Within r²SCAN+U, La8Cu7CrO24 (space group Pm-3m) (element: Cr) is found to have a principal EFG component V_zz at Cr of -8.14 10²¹ V/m², an asymmetry parameter of the electric field gradient at the chromium site of 0.00, a quadrupole coupling of ⁵³Cr of 29.51 MHz and a quadrupole resonance frequency of ⁵³Cr of 14.76 MHz.